{"compound": "α-aluminium oxide", "space_group": "R-3c", "system": "La–vacancy defect pair (LaAl–VAl)", "method": "r²SCAN", "remark": "La_Al–v_Al can rearrange into a lower defect; v_Al can rearrange into a lower defect", "E_bind for (La_Al-V_Al)^{-} formed from La_Al^{0} + V_Al^{-} (positive if bound) [eV]": 1.66}